YC [C2/m, no. 12] by SevenNet-l3i5 (machine-learned potential) => cell volume per atom 18.5 Å^3/atom
Cs2UO4 [I4/mmm], (100) surface, 10.9 Å film by HSEsol => calculated direct band gap 3.096 eV
BaCu2HfSe4 (001) [I222, no. 23], film thickness 8.5 Å by HISS => ionization energy 6.38 eV
CaAlAsO [P63mc, no. 186] by DFT-PBEsol (remark: without LO-TO splitting) => highest-frequency Γ mode without LO–TO splitting 769 cm^-1